Compound, Space group, Case, Theory, Calculated electronic band gap [eV], experiment
tetragonal HgPbS2, P-4m2, at 2 GPa, HSE06, 1.16, -
trigonal Al2BP3, P3m1, "-1.5% biaxial strain in the (0001) plane, other dimensions held", r²SCAN, 1.17, -
orthorhombic Ti2PtNiSi2, Pmn2_1, on the lattice of Ti2PtPdSi2, r²SCAN, 0.00, -
orthorhombic CuGaSSe, I2_12_12_1, -, TASK, 1.43, CuGaSSe (I-42d): optical gap = 1.92 eV (absorption)
B31 NiSi, -, +4.5% biaxial strain in the (001) plane, LDA, 0.00, "unstrained NiSi (Pnma): band gap = 0 eV (metallic, no gap)"
cubic SrF2, -, -, DD-PBE0, 12.23, -
CdGaAsSe, R3m, -, HSE06, 0.94, -
Cs2SeCl4Br2, I4/mmm, "+3% biaxial strain in the (001) plane, other dimensions held", DSH, 4.12, -
Ge3InGaTe6, R3m, on the lattice of Ge3BiGaTe6, rVV10, 0.00, -
tetragonal AgMgSn, I4mm, on the lattice of AgInSn, BEEF-vdW, 0.00, -
hexagonal HfSi2, P6_222, -, optB88-vdW, 0.00, "HfSi2 (Cmcm): band gap = 0 eV (metallic, no gap)"
rock-salt BeO, -, -, r2SCANh, 10.40, BeO (P63mc): band gap = 10.6 eV